According to r²SCAN+rVV10 shifted to the HSE06 gap, Rb3Tl3SrBr8 (R-3m) has an onset of direct absorption at 1 per μm of 4.68 eV, a theoretical onset above band gap of 0.23 eV, an onset of direct absorption at 10 per μm of 5.16 eV, a direct absorption at 589 nm of 0.00 per μm and an efficiency of an ideal solar cell 0.5 μm thick by direct absorption of 0.0 %.

At the r²SCAN+rVV10 level, HoICl₂ (C2/m, No. 12) shows a volume of 33.7 Å³ per atom.

According to r2SCAN, La₃NiPt₃ (Imm2, No. 44) has a colour CIELAB (L*) of 74, a colour CIELAB (a*) of 2, a colour CIELAB (b*) of -1 and a colour CIELAB (C*) of 3.

According to HSE06, Rb₃Ag₂VBr₉ (P3̄m1, No. 164) has a theoretical gap of one spin of 1.97 eV.

At the r2SCAN level, NbCo₃ (R3̄m, No. 166) shows a states at the Fermi level per eV per atom of its element (Nb 4d) of 0.16 and a states at the Fermi level per eV per atom of its element (Co 3d) of 0.78.

At the r²SCAN+U level, VSiO3 (C2/c) shows a largest spin moment within a sphere of 2.25 μB.

At the r2SCAN level, K₃PaO₄ (P2/c, No. 13) shows an electron effective mass of 11.00 electron masses.

According to r2SCAN, LiSr2ReO6 (I4/m) has a bulk modulus of 99 GPa.

At the r2SCAN level, La₆CoGa₃ (P2₁/c, No. 14) shows an electrons per atom (filled shells, Ga 4s) of 1.2, a band centre from the Fermi level (filled shells, Ga 4s) of -5.64 eV, an electrons per atom (filled shells, Ga 4p) of 2.1 and a band centre from the Fermi level (filled shells, Ga 4p) of -1.14 eV.

At the r2SCAN level, Mg₄VRh₅ (P4/mmm, No. 123) shows a states at the Fermi level per eV per atom of its element (V 3d) of 1.47 and a states at the Fermi level per eV per atom of its element (Rh 4d) of 0.50.

At the r2SCAN level, BaCa₂Bi₂O₇ (I4/mmm, No. 139) shows an interband ε2 (3 eV) of 1.7 and an interband ε2 (5 eV) of 2.3.

According to r²SCAN+U, SrFePoO₆ (C2, No. 5) has a site moments (Fe) of 3.35 μB.